Simulation summary

Calculations on Tc on Ga's site in wurtzite GaN (P63mc) (charge +2, spin 1, about C3v symmetry, nucleus: Ga with 4 N at 1.94 to 1.96 Å, 5.53 Å from the atom with the most spin, mean of 3 alike) with PBEsol on HSE06 geometries yield a ⁶⁹Ga quadrupole coupling constant of 5.63 MHz and a ∫(ρ↑ − ρ↓) dV over the atom's Voronoi cell of 0.001 electrons. Calculations on W_Ga in monoclinic gallium(III) oxide (charge +1, spin 1, on the Ga site with 6 O at a mean 2.00 Å, about C1 symmetry, nucleus: Ga with 4 O at 1.82 to 1.86 Å, 3.41 Å from the atom with the most spin) with r2SCAN on HSE06 geometries yield a ⁶⁹Ga quadrupole coupling constant of -22.2 MHz and a ∫(ρ↑ − ρ↓) dV over the atom's Voronoi cell of 0.008 electrons.